{"compound": "fluorinated monoclinic HfO2(-111), with 18.3 F per nm²", "system": "surface Hf atom (bonded to 3 O and 4 F, and to N of the adsorbate; 2.2 Å below the adsorbate-free surface's top heavy atom) beside intact adsorbed N2H4, coverage 0.76 per nm²", "method": "HSE06 ΔSCF on r²SCAN+rVV10 geometries", "remark": "its lab check passed, but had no case like this; the surface is metastable, as it has a lower form; a bond of the surface opens; less sure for a transition metal in a compound", "binding energy offset of the hafnium 4f7/2 photoemission peak from the substrate's own peak [eV]": 0.91}